Calculated properties

Calculations on indium at the tin position (In_Sn) (6-fold site) in CaSn₂ [R3̄m] (1 in every 16 substituted) with SevenNet-l3i5 (machine-learned potential) yield an energy of substitution of 0.1 eV.
Calculations on indium at the hafnium position (In_Hf) in Sr₂HfPtO₆ [C2/m] (1 in every 4 substituted) with DFT (r2SCAN) (remark: doubtful) yield an energy of substitution of 7.5 eV.
Calculations on selenium at the oxygen position (Se_O) (site 1 of 3) in CaV₂O₆ [C2/m] (1 in every 36 substituted) with hybrid DFT (HSE06) yield an energy of substitution of 3.3 eV.
With hybrid DFT (HSE06), we obtain for cobalt at the nickel position (Co_Ni) in VNi [P4/nmm] (1 in every 16 substituted) an energy of substitution of 0.7 eV.
With MS1, we obtain for In substituting for Sn (next to 6 S) in Sn3PtS7Se [Cm] (1 in 6) (remark: doubtful: it includes the strain energy of another functional's geometry) an energy of substitution of 0.8 eV.
Calculations on bromine at the sulfur position (Br_S) in spinel Lu₂FeS₄ (1 in every 16 substituted) with MACE-MPA-0 (machine-learned potential) yield an energy of substitution of 0.2 eV.
With DFT (LDA), we obtain for Li substituting for Na in NaBe4As3 [P4/mmm] (1 in 8) (remark: doubtful: it includes the strain energy of another functional's geometry) an energy of substitution of 0.3 eV.
Calculations on zinc at the copper position (Zn_Cu) (site 2 of 2) in Rb₂Cu₂TiTe₄ [C222] (1 in every 8 substituted) with DFT-PBEsol yield an energy of substitution of 0.5 eV.